First-principles data

formula; symmetry; theory; result
BaV4O8; C2/m; r2SCAN+U; elastic constant (C46) -2.7 GPa
La2Fe3; P-3m1; r2SCAN+rVV10; "elastic constant (C11) 106 GPa; elastic constant (C12) 61.4 GPa; elastic constant (C13) 20.4 GPa; elastic constant (C33) 18.2 GPa; elastic constant (C44) 15.6 GPa; elastic constant (C14) 1.4 GPa"
Pd3AuBi2Sb6; R-3; DFT (r2SCAN); elastic constant (C15) 0.1 GPa
YRh4In3; R-3m; DFT (r2SCAN); "elastic constant (C11) 244 GPa; elastic constant (C12) 117 GPa; elastic constant (C13) 102 GPa; elastic constant (C33) 256 GPa; elastic constant (C44) 45.5 GPa; elastic constant (C14) -18.8 GPa"